According to HSE06, a near-interface Si dangling bond (three N neighbours) with an extra F, Si<sub>3</sub>N<sub>4</sub> on polar-face GaN (a-Si<sub>3</sub>N<sub>4</sub>/GaN(000-1) N-face, interface 2, 5.1 Å into the a-Si<sub>3</sub>N<sub>4</sub>) (remark: one site in one model; shallow levels aren't counted; a lower structure may be missing) has a stable charge across the gap of GaN of 0.00 e.